Computed values

formula, space group, method, weak ferromagnetic component of the moment per magnetic ion [Bohr magnetons], canting angle [degrees]
rhombohedral MoF3, R-3c, r2SCAN+U with spin-orbit coupling, 0.325, 6.49